Calculated properties

[r2SCAN] Mn-Al compound MnAl6 (space group Cmcm), (001) surface plane, terminated by 2 Al, with Al beneath: WF = 4.46 eV
[r2SCAN] barium palladium silicide BaPdSi3 (space group I4mm), (001) surface plane, Ba-terminated, with Si beneath: WF = 2.06 eV